First-principles data

compound  space group  method  optical dielectric constant calculated with r2SCAN
thallium(I) molybdate  C2  r²SCAN  4.26
KSbSe₂  C2/c  r²SCAN  6.25
La2GeI2  P-3m1  r²SCAN  10.48
In₃AsSe₃  Pmm2  r²SCAN  7.88
CaICl  P213  r²SCAN  3.47
PbSn₅N₈  F4̄3m  r²SCAN  8.40
HgAl₂O₄  Fd3̄m  r²SCAN  4.09
LiCu2Br3  Imm2  r²SCAN  3.97